Computed values

We ran DFT (r2SCAN) on Zr2InN in P63/mmc (+1% uniaxial strain along [0001]) and found that its unit-cell parameter a is 3.283 Å, its unit-cell edge length c is 15.04 Å, its ρ is 7.361 g cm⁻³, its ⟨dNN⟩ is 2.491 Å, its shortest center-to-vertex distance in the Zr coordination polyhedron is 2.275 Å and its longest Zr bond length in the first coordination shell is 2.275 Å. Experimentally, unstrained Zr2InN (MAX phase, P63/mmc) has a = 3.27, c = 14.83 Å. Experimentally, unstrained Zr2InN (hexagonal, P63/mmc) has a density of 7.53 g/cm³ (X-ray density). We ran DFT-PBEsol on CaInSbSe in R3m, No. 160 and found that its effective mass of electrons is 0.06 m₀.